PET-OMat-S (machine-learned potential) gives Cs₂KNb₃O₉ (#156) (remark: doubtful: the cell and its end members may not have kept one structure) a formation energy referenced to the R3m phases of KNbO₃ and CsNbO₃ of 15.42 meV per atom.

TM gives Zr₂RuIn (#123) (16 GPa) a N(E) within ~0.2 eV of EF of 0.751 states/eV per atom and a mean Fermi velocity ⟨vF⟩ of 2.935 10⁵ m/s.

r2SCAN+D3(BJ)-ATM predicts that K₅AgO₂Po (#123) has a V/N of 29.9 Å^3/atom.

PET-OMAD-S (machine-learned potential) gives CaCd₂Sb₂ (#12) a Debye temperature from elastic wave velocities of 190.9 K.

DFT-r2SCAN predicts that Cs2KMoBrF5 (I4mm) (+1.5% biaxial strain in the (001) plane) has a maximum site-projected spin moment of 1.956 μ_B, an E_strain of 1.620 meV per atom and a mean in-plane stress σ∥ (positive = tensile) of 0.709 GPa.

DFT-PBEsol predicts that ScBi₃S₆ (#148) has a CBM effective mass of 0.43 m_e.

DFT-HSE06 gives Hg₇Se₄Te₃ (#160) (cell parameters taken from Pb₇Se₄Te₃) a computed Eg of 0.00 eV.

DFT-PBEsol predicts that ScCuGe (#189) has a computed Eg of 0.00 eV.

BEEF-vdW predicts that Sc₂GaAlN₄ (#123) (4.5 GPa) has a computed Eg^dir of 0.852 eV.

DFT-r2SCAN predicts that LuWN₃ (#40) (remark: doubtful) has a hole effective mass (harmonic mean over directions) of 0.809 m_e.

DFT-r2SCAN gives In₂NP (#156) (biaxially strained by +0.75% in the (0001) plane) a V/N of 20.5 Å^3/atom.

DFT (LDA) predicts that NbRu₂In (#225) (cell parameters taken from HfRu₂In) has a N(E) within ~0.2 eV of EF of 0.114 states/eV per atom.